DFT results

According to r²SCAN, a freestanding 0.23 nm (0001) film of Ti in P6₃/mmc, hexagonal (1 atomic layer, 300 K, current along [1-100]) (remark: not checked against measurements; magnetic here, unlike the bulk, perhaps spuriously) has a ballistic conductance per width of 5.00 G₀/nm, a ballistic conductance per cross-sectional area of 1.67 ×10¹⁵ S/m², a ratio to the bulk's ballistic conductance per area of 2.81, a ratio to the bulk's conductivity (at the same constant relaxation time) of 4.05 and a share of the ballistic conductance in the majority spin channel of 75 %.

According to PBEsol on HSE06 geometries, the S-O pair (S_Ge–Oᵢ) in diamond-cubic Ge (at the measured lattice, charge +1, spin 1/2, about C1 symmetry, nucleus: S with 3 Ge at 2.34 to 2.47 Å, part of the defect, 2.88 Å from the atom with the most spin) (remark: the isotropic part lacks core polarization) has an isotropic ³³S hyperfine coupling a of 149 MHz and an axial ³³S hyperfine coupling b (A∥ = a + 2b) of 2.79 MHz.

At the vdW-DF2 level, CHF₃ adsorbed on θ-TaN(0001) terminated by a complete layer of NH at the sites of the next N (coverage 1.12 per nm², intact) (remark: not checked against measurements; an idealized termination) shows an adsorption energy (negative if bound) of -0.23 eV.

According to r2SCAN+rVV10, the reaction H2(g) + CH3* → H* + CH4(g) (exchange with a surface group; the molecule's H atom bonds to the surface group's C atom, and the rest of the molecule stays on the surface) at a surface Ga atom on (110)-oriented GaP surface, otherwise free of adsorbates (a neighbouring P bears H, 1.25 nm² cell) (remark: a state may be no true minimum) has a zero-point correction to the activation barrier (from the adsorbed state) of 0.03 eV and a zero-point correction to the adsorption energy before reaction of 0.04 eV.